First-principles data

* Cu3Au-type MnZn3, spins alternating (001) planes: PBE density of states within about 0.4 eV of the Fermi level 0.429 states/eV per atom, largest spin moment on one atom 2.926 μB, energy relative to the ferromagnetic start -48.37 meV per Mn atom [experimental value: MnZn3 (α): ordered moment 2.5 μB (for Mn, neutron diffraction)]
* NbWMo2S8 (P-6m2): optB88-vdW (remark: doubtful) density of states within about 0.4 eV of the Fermi level 0.189 states/eV per atom